Simulation summary

- amorphous SiO2 with 1.4 free OH per nm², ligand transfer O* + PCl3 → O-PCl2* + Cl*, which hands Cl to a top Si atom (originally bonded to 4 O), 1.45 nm² cell: r2SCAN+rVV10 (remark: one patch of a glass that a learned potential made; the site is in a strained three-membered ring; the surface is metastable, as it has a lower form) zero-point correction to the activation barrier (from the adsorbed state) 0.00 eV, zero-point correction to the transition-state energy (relative to the separated reactants) 0.02 eV, zero-point correction to the adsorption energy before reaction 0.02 eV, zero-point correction to the reaction energy (from the separated reactants to the product) 0.04 eV